DFT results

MoZr₂Ge₂ [P4/mbm, tetragonal], biaxially strained by +3% in the (100) plane; MACE-MPA-0 (machine-learned potential); volume per atom 18.5 Å^3/atom
PdRhLa₂B₂N₂ [P-4m2, tetragonal]; SCAN; volume per atom 14.1 Å^3/atom
indium β-alumina (Al₁₁InO₁₇); r²SCAN+rVV10; volume per atom 10.6 Å^3/atom
HgCu₂SiO₄ [Pmn2₁, orthorhombic], uniaxial strain ε = -1.5% along [010]; r2SCAN meta-GGA; volume per atom 11.9 Å^3/atom